At the harmonic transition-state theory on optB88-vdW//rev-vdW-DF2 level, the dissociation of adsorbed RhCl(CO)2 into adsorbed Rh(CO)2 and adsorbed Cl on the Si-terminated (011) surface of MnP-type RhSi (b < a < c setting) precovered with 7.6 I per nm² (1.58 nm² of surface per periodic cell) (remark: the same calculation in rev-vdW-DF2 missed its lab check on clean surfaces' barriers; the saddle is mainly another motion than the bond's breaking; may be too fast, as any rise to the separated fragments isn't counted) shows a log10 of the forward rate constant in s⁻¹ (200 °C) of -0.7, a log10 of the forward rate constant in s⁻¹ (300 °C) of 1.5 and a log10 of the forward rate constant in s⁻¹ (400 °C) of 3.0.
At the harmonic transition-state theory on optB88-vdW//rev-vdW-DF2 level, the RhHF5 + H → RhF5 + H2 reaction with all species adsorbed on Rh(111) (remark: the same calculation in rev-vdW-DF2 missed its lab check on barriers; the path's real top is probably higher; probably too high; only an estimate, as no saddle converged) shows a log10 of the forward rate constant in s⁻¹ (200 °C, per site at unit coverages) of 13.0, a log10 of the forward rate constant in s⁻¹ (300 °C, per site at unit coverages) of 13.1, a log10 of the forward rate constant in s⁻¹ (400 °C, per site at unit coverages) of 13.1 and a log10 of the backward rate constant in s⁻¹ (300 °C, per site at unit coverages) of 8.8.